Simulation summary

Q: What does DFT (PBEsol) give for a Hg-on-Ag substitution (Hg$_\text{Ag}$) in K$_2$AuAgO$_4$ [Pm] (substitution level 1/4)?
A: The calculated gap between filled and empty levels is 0.345 eV.

Q: What does DFT (r2SCAN) give for a Si-on-N substitution (Si$_\text{N}$) (site 2 of 4) in In$_3$N$_2$P [P1] (substitution level 1/16)?
A: The calculated gap between filled and empty levels is 0.000 eV.

Task: estimate the r2SCAN+rVV10 result for SnSb$_4$Se$_7$ [P$\bar{3}$m1].
Answer: calculated gap between filled and empty levels 0.169 eV

Q: What does HSEsol give for CuZnP2O7 [C2]?
A: The calculated gap between filled and empty levels is 3.373 eV and the largest spin moment on one atom is 0.805 μB.

Task: estimate the DFT (PBEsol) result for Sr$_2$AlGeP [P2$_1$/m].
Answer: calculated gap between filled and empty levels 0.156 eV

Task: estimate the mBEEF result for In$_7$NP$_3$As$_3$ [Imm2].
Answer: calculated gap between filled and empty levels 0.156 eV

Q: What does DFT (PBEsol) give for a P-on-As substitution (P$_\text{As}$) (site 1 of 3) in In$_8$N$_3$As$_5$ [Pmm2] (substitution level 1/10)?
A: The calculated gap between filled and empty levels is 0.000 eV.

Task: estimate the DFT (r2SCAN) result for a F-on-O substitution (F$_\text{O}$) (2-fold site) in MnHfAs$_2$O$_8$ [I$\bar{4}$m2] (substitution level 1/24) (remark: not the ground state).
Answer: calculated gap between filled and empty levels 0.292 eV

Q: What does GAM give for a C-on-B substitution (C$_\text{B}$) in In$_2$Ga$_2$BAs$_5$ [I$\bar{4}$m2] (substitution level 1/5)?
A: The calculated gap between filled and empty levels is 0.000 eV.

Q: What does AM05 give for neutral antisite Zr on the Al sublattice (Zr$_\text{Al}$) in Zr$_3$Au$_2$Al [I4$_1$/amd] (simulation box of 48 atoms)?
A: The calculated gap between filled and empty levels is 0.000 eV.

Task: estimate the HSE12 result for a Ba-on-K substitution (Ba$_\text{K}$) in KFeFCl$_2$ [P4/mmm] (substitution level 1/6).
Answer: calculated gap between filled and empty levels 0.000 eV, net spin moment of the cell 1 μB and largest spin moment on one atom 3.684 μB

Q: What does DFT-LDA give for a neutral Cd vacancy (site 1 of 2) in Cd2SnGeAs4 [I-4] (32-atom cell)?
A: The calculated gap between filled and empty levels is 0.000 eV.

Q: What does hybrid DFT (HSE06) give for an As-on-Te substitution (As$_\text{Te}$) in CaLaCuSe$_2$Te [Cmcm] (substitution level 1/6)?
A: The calculated gap between filled and empty levels is 0.000 eV.

Q: What does r2SCAN+rVV10 give for a Mg-on-W substitution (Mg$_\text{W}$) in 2H-WTe$_2$ (substitution level 1/8)?
A: The calculated gap between filled and empty levels is 0.000 eV.

Q: What does hybrid DFT (HSE06) give for a neutral O-site vacancy (v$_\text{O}$) (site 1 of 6) in NbVO$_5$ [C2] (simulation box of 28 atoms)?
A: The calculated gap between filled and empty levels is 1.855 eV.

Q: What does DFT (r2SCAN) give for a neutral Sn-on-Ge antisite (site 3 of 11) in Sn3Ge11Si2 [P3m1] (48-atom cell)?
A: The calculated gap between filled and empty levels is 0.000 eV.